Computed values

| compound | symmetry | case | functional | remark | result |
|---|---|---|---|---|---|
| TiBr4 adsorbed on α-cristobalite SiO2(101) with 4.9 × 10¹⁴ single silanols per cm² | - | molecular adsorption, coverage 0.61 nm⁻² | RPBE-D3//r2SCAN+rVV10 | the same calculation in r2SCAN+rVV10 missed its lab check | adsorbate binding energy E_b (more negative = stronger binding) -0.52 eV |
| zirconium(IV) oxide (ZrO2) | #29 | Ar interstitial defect (Ar_i) | r2SCAN with HSE06 band edges | the carriers may be the host's own; a lower state may be missing; an unsure finite-size correction; a charge may not be stable; the host's gap may be too narrow; the carriers probably lie mostly on the host's atoms; the guest may have taken a host atom's site | charge-state transition level (+4/+3) referenced to the VBM 0.42 eV; charge-state transition level (+4/+3) under the CBM 5.07 eV |